RPBE ΔSCF on r²SCAN+rVV10 geometries gives a surface Pt atom (bonded to 9 Pt, and to C and Ni of the adsorbate; 0.1 Å above the adsorbate-free surface's top heavy atom) beside the adsorbed product of the step Ni(CO)4 → Ni(CO)3* + CO* on bare Pt(111) (coverage 0.94 per nm²) (remark: its lab check passed, but had no case like this; the program warned about the relaxation's electronic state; the product may have lower forms) a core-level Pt 4f7/2 binding energy (from the Fermi level, calibrated to one measured line) of 71.19 eV and a core-level Pt 4f7/2 binding-energy shift (relative to the substrate's own line) of 0.13 eV.
r²SCAN+rVV10 on rescaled rev-vdW-DF2 geometries predicts that one hafnium atom replacing a host atom 5.2 Å beneath the (100) face of ferromagnetic nickel (remark: the same calculation in rev-vdW-DF2 missed its lab check on pure metals) has a substitution energy (Hf taken from solid Hf, Ni returned to ferromagnetic solid Ni) of -0.88 eV.
r2SCAN meta-GGA predicts that Al on C's site in 4H-SiC in P63mc (on the quasi-cubic site of C, net spin 1 μB at charge +2 and 2 μB at charge +1, in a metastable form at charge +1) (remark: the same atoms are lower as another defect; the spin is unsure) has a mass-weighted displacement ΔQ between the charge states (+2/+1) of 4.06 amu^½ Å and a largest displacement of an atom between the charge states (+2/+1) of 0.54 Å.
r²SCAN+rVV10 gives Al_4 on bare CoSi2(111) terminated by a Si-Co-Si trilayer (lowest heaped or upright form) a shortest Al-Al distance within the cluster of 2.54 Å, a shortest distance to a surface Co atom of 2.38 Å, a net Bader charge on the cluster of 2.75 e, a net Hirshfeld spin moment on the cluster of 0.0 μB and an adhesion energy against the free cluster frozen in this shape (positive if bound) of 8.68 eV.
r2SCAN meta-GGA predicts that N on O's site next to Zn on Ga's site in beta-Ga2O3 in C2/m (in its lowest form at each charge) (remark: not checked against measurements) has a lowest principal value of the elastic dipole (positive if it expands the crystal) (charge 0) of -3.3 eV, a middle principal value of the elastic dipole (positive if it expands the crystal) (charge 0) of 7.1 eV and a highest principal value of the elastic dipole (positive if it expands the crystal) (charge 0) of 12.0 eV.
RPBE//rev-vdW-DF2 predicts that the reaction Ru(CH2CHCHCH2)(PhEt)* → Ru(CH2CHCHCH)(PhEt)* + H* on Ru(0001) precovered with 3.8 NH per nm² (1.59 nm² cell, PhEt: ethylbenzene) has an energy of the transition state relative to the gas-phase reactant of 1.18 eV.
harmonic transition-state theory on rev-vdW-DF2 predicts that HfHNF* dissociation to HfHN* + F* on the HfN(100) surface exposing both Hf and N (remark: this method missed its lab check on barriers) has a log10 of the forward rate constant in s⁻¹ (200 °C) of 0.1, a log10 of the forward rate constant in s⁻¹ (300 °C) of 2.3, a log10 of the forward rate constant in s⁻¹ (400 °C) of 3.9 and a log10 of the backward rate constant in s⁻¹ (300 °C, per site at unit coverages) of 6.5.
rev-vdW-DF2 gives the reaction CH* → C* + H* on Al/Cu-terminated θ-CuAl2(101) a C-H distance in the transition state (breaking bond) of 1.75 Å, a magnitude of the transition state's imaginary frequency (rigid slab) of 971 cm-1, a net Bader charge on the adsorbate in the transition state of -2.69 e and a zero-point correction to the forward barrier of -0.16 eV.
optB88-vdW//rev-vdW-DF2 gives AlH(CH3)2 adsorbed on the Al/Ni-terminated (110) surface of NiAl precovered with 1.2 iPr-dad per nm² (1.64 nm² cell, iPr-dad: 1,4-diisopropyl-1,4-diazabutadiene) (remark: the same calculation in rev-vdW-DF2 missed its lab check on clean surfaces) an adsorption energy (negative if bound) of -1.88 eV.
r2SCAN meta-GGA predicts that GaAs (space group F-43m) doped with Hg to 1.4×10²¹ cm⁻³ (6.25% substitution of Ga) (periodic array of neutral dopants, at the undoped r2SCAN lattice, no spin-orbit coupling) (remark: not checked against measurements) has a number of free holes per dopant of 1.
HSE06 hybrid DFT predicts that a near-interface Si vacancy in SiO2/Si(111) (0.7 Å into the Si from interface 2, at a site bonded to 1 O + 3 Si, Fermi level at the VBM of Si, against Si) (remark: one site in one model; not checked against measurements) has a formation energy (charge +1) of 3.54 eV, a formation energy (charge -1) of 4.37 eV and a formation energy (charge -2) of 5.71 eV.
r2SCAN meta-GGA predicts that an O atom (bonded to 2 In and 1 Zn; 2.81 Å from the defect) at an O vacancy (charge 0; the missing O was bonded to 3 In and 1 Zn; nearest metals In at 1.7 Å, Zn at 1.9 Å, In at 2.5 Å, In at 2.6 Å and In at 3.2 Å) in amorphous In-Ga-Zn oxide (In:Ga:Zn = 2:1:3) (remark: not checked against measurements; a learned potential made the glass; includes a lasting rearrangement of the glass; with the core hole its sign may differ) has an initial-state O 1s binding-energy shift (relative to its element's mean in the defect-free film) of 0.06 eV and an initial-state O 1s binding-energy shift (relative to the same atom without the defect) of 0.42 eV.
DFT (PBEsol) gives the band of the Si-O stretch of O bonded to Mo and Si (mixed with the Mo-O stretch of O bonded to Mo and Si; one mode per cell) at the reacting site after the step O-MoOCl3* + H2S → O-MoOCl2(SH)* + HCl (earlier: MoOCl4 binds at O-H and loses Cl as HCl) on hydroxylated (101) face of α-cristobalite SiO2 with 4.9 OH nm⁻² present as single silanols (1.6 nm² cell) (remark: not checked against measurements; the product may have lower forms) an infrared intensity (per cell, field normal to the surface) of 420 km/mol.
rev-vdW-DF2 predicts that the surface reaction CNH2_ads → NH2_ads + C_ads at the Si-terminated (110) surface of Mo5Si3 (remark: this method missed its lab check) has an activation barrier from the adsorbed reactant of 1.83 eV.
DD-PBE0 on HSE06 geometries gives Sc on Al's site next to a vacancy of N in wurtzite AlN in P63mc (charge -2, spin 1/2, about C1 symmetry, nucleus: Al with 3 N at 1.93 to 1.96 Å, 2.77 Å from the atom with the most spin) a quadrupole coupling eQVzz/h of ²⁷Al of -9.25 MHz and a net spin on the atom (in its Voronoi cell) of 0.062 electrons.
r²SCAN+rVV10 gives Al/ML-WSe2 (single adatom) at 1.5% biaxial tension (remark: may depend on the cell and k-mesh) a distance to the nearest Se atom (at its lowest site) of 2.69 Å, a height above the clean surface's outermost atom (at its lowest site) of 1.81 Å, a Bader charge (at its lowest site) of 0.89 e and a magnitude of its Hirshfeld spin moment (at its lowest site) of 0.00 μB.
HSE06 hybrid DFT predicts that a defect pair of titanium at the indium position and nitrogen at the oxygen position (Ti_{In}–N_{O}) in c-In2O3 (charge +1, spin 1/2, on the In site with 6 O at a mean 2.19 Å, about C1 symmetry, nucleus: N with 1 Ti at 2.02 Å and 3 In at 2.21 to 2.50 Å, part of the defect and with the most spin) (remark: this charge is never the stable one) has a principal ¹⁴N hyperfine value (smallest in size) of -12.9 MHz, a principal ¹⁴N hyperfine value (middle in size) of -13.0 MHz, a principal ¹⁴N hyperfine value (largest in size) of 95.0 MHz and a core-polarization part of the isotropic ¹⁴N hyperfine coupling of -38.3 MHz.
r²SCAN+rVV10 predicts that polar orthorhombic (Pca21) Hf0.5Zr0.5O2 with Ba on 3.12% of the cation sites and Ta on 6.25% of the cation sites (stress-free, one quasi-random Zr15Hf14Ta2BaO64 cell, single domain, axis 1 the long one and 3 along the polarization as counted from fluorite) has a clamped-ion piezoelectric constant e33 of 0.64 C/m², an internal-strain part of the piezoelectric constant e33 of -2.22 C/m² and a clamped-ion elastic constant C33 of 429 GPa.
HSE06 on r²SCAN geometries gives a Ga atom (neighbours O at 1.86, 1.90, 1.90, 1.91 and 2.05 Å; nearest metal Ga at 2.67 Å; 2.1 Å from the defect) at an O vacancy (charge +2; the missing O was bonded to 3 Ga; nearest metals Ga at 2.1 Å, Ga at 2.5 Å, Ga at 2.8 Å, Ga at 3.1 Å and Ga at 3.2 Å) in amorphous InGaO_x (In/Ga = 1/5) (remark: such values missed their lab check; a learned potential made the glass) a quadrupole coupling C_Q of ⁷¹Ga of 26.0 MHz and a field-gradient asymmetry η of 0.85.
harmonic transition-state theory on RPBE//rev-vdW-DF2 predicts that the reaction CH3CH(CH3)OH* → CH3CH(CH3)O* + H* on Rh(111) precovered with 1.3 hfac per nm² (1.57 nm² cell, hfac: hexafluoroacetylacetonate) (remark: the barrier may be too high, as the path starts above the reactants' lowest state; any barrier to entering the layer is left out; may be too fast, as any rise to the separated fragments isn't counted) has a log10 of the reaction probability per collision from the gas (300 °C, if the layer doesn't block it) of -11.6.
r2SCAN meta-GGA gives an O atom (bonded to 1 In, 1 Ga and 2 Zn; 3.79 Å from the defect) at interstitial H (charge -1; as a hydroxyl; nearest metals In at 2.4 Å, In at 2.6 Å, Zn at 2.6 Å, Zn at 2.8 Å and Ga at 2.9 Å) in a-InGaZnO4 (cooling rate 270 K/ps) (remark: such values missed their lab check; a learned potential made the glass; it may ionize in a larger cell; metals trap two of the electrons, and in HSE06 such forms are almost never as stable as charge +1; includes a lasting rearrangement of the glass) a quadrupole coupling C_Q of ¹⁷O of 3.35 MHz and a field-gradient asymmetry η of 0.32.
HISS gives interstitial O in amorphous In-Zn oxide (In:Zn = 5:1) (at a site where it rests at charge 0 as a peroxide ion, with O bonded to In at 2.31 Å, In at 2.36 Å, In at 2.42 Å, and O bonded to Zn at 2.06 Å, In at 2.20 Å, In at 2.39 Å) (remark: a learned potential made the glass; not checked against measurements, and a related check on crystals missed; a single hole may be bound too weakly; one site in one model; a lower form of another sort isn't counted) an effective correlation energy U of -1.51 eV.
r²SCAN+rVV10//rev-vdW-DF2 predicts that SiH3 on the Si-terminated tetragonal WSi2(112) surface at an initial O coverage of 12.9 atoms/nm² (1.24 nm² cell) (remark: the same calculation in rev-vdW-DF2 missed its lab check on clean surfaces; the surface itself rearranges; an adsorbed state may be short-lived; may include a further rebuilding of the surface) has a change in adsorption energy from the clean surface (positive if weaker) of 0.72 eV.
rev-vdW-DF2 gives SiH2Cl2 adsorbed on Si-terminated TaSi2(10-12) precovered with 11.8 Si per nm² (1.53 nm² cell) a net Bader charge on the adsorbate of -0.07 e, a work function change on adsorption of 0.08 eV and a highest harmonic wavenumber of the adsorbate of 2210 cm-1.
r2SCAN meta-GGA gives an O atom (bonded to 3 Ga; 3.82 Å from the defect) at interstitial H (charge +1; as a hydroxyl; nearest metals Ga at 2.4 Å, Ga at 2.4 Å, Ga at 3.0 Å, Ga at 3.1 Å and In at 3.4 Å) in amorphous InGaO_x (In/Ga = 1/2) (remark: such values missed their lab check; a learned potential made the glass) a quadrupole coupling C_Q of ¹⁷O of 6.04 MHz and a field-gradient asymmetry η of 0.34.
BEEF-vdW on rev-vdW-DF2 geometries gives an ordered monolayer of the carboxylic acid C13H26O2 (R-COOH → RCOO* + H*, R = dodecyl, H* on a surface anion) on bare RuO2(110) (3.4 molecules per nm², 2 per cell) (remark: this kind of calculation missed its lab check; r2SCAN+rVV10's magnetism here may be an artefact; such changes were mostly too negative; without spin, though the layer may be magnetic) a change in work function on coating of -0.74 eV.
PBE0-D3(BJ)/SMD//B3LYP-D4 gives the cleavage of the Ge–Ge bond in the Ge cluster model GeH2(GeH3)-GeH3 by aqueous OH⁻ (6 further explicit waters, etchant at 1 mol/L, direct path with no adduct) (remark: this method missed its lab check; the change with temperature is unreliable; ωB97M-V's barriers for Ge and SiGe are far above those from measured etch rates) a log10 of the Eyring rate per bond in s⁻¹ (80 °C, 1 mol/L of etchant) of -3.9.
RPBE//rev-vdW-DF2 predicts that RuF5 adsorbed on Ru/Si-terminated CsCl-type RuSi(110) precovered with 10.3 H per nm² (0.97 nm² cell) (remark: the same calculation in rev-vdW-DF2 missed its lab check on clean surfaces; the layer rearranges into a higher form than its reference, and a lower one may exist; it may split as it lands; an adsorbed state may be short-lived) has a change in adsorption energy from the clean surface (positive if weaker) of 0.12 eV.
rev-vdW-DF2 with HSE06 band edges predicts that antimony at the carbon position (Sb_{C}) in Si2CN4 in Aea2 (with the pure elements as reservoirs) (remark: not converged with the cell's size; not checked against measurements) has a formation energy with Fermi level in mid gap of 2.82 eV and a most stable charge with Fermi level in mid gap of -1 e.
DD-r²SCAN predicts that interstitial H in zinc-blende ZnSe in F-43m (net spin 0 μB at charge +1 and 1 μB at charge 0) (remark: a lower electronic state was found; one charge is never the lowest (negative U); such values missed their lab check) has a relaxation energy (charge +1, from the geometry of charge 0) of 2.85 eV.
r²SCAN+rVV10 with HSE06 band edges predicts that gallium at the magnesium position (Ga_{Mg}) in ZnMgSe2 in P-4m2 (an ordered alloy) (remark: a further charge may be stable; this method missed its lab check) has a highest stable charge of 1 e and a lowest stable charge of 0.00 e.
HSE06 on r²SCAN geometries gives an O atom (bonded to 2 Ga and 1 Zn; 2.68 Å from the defect) at an O vacancy holding one H (charge -1; as H on metal; the missing O was bonded to 1 Ga and 3 Zn; nearest metals Ga at 1.7 Å, Zn at 1.9 Å, Zn at 2.1 Å, Zn at 2.3 Å and Ga at 3.5 Å) in amorphous GaZnO_x (Ga/Zn = 1/2) (remark: such values missed their lab check; a learned potential made the glass; metals trap two of the electrons, and in HSE06 such forms are almost never as stable as charge +1) a quadrupole coupling C_Q of ¹⁷O of 5.50 MHz.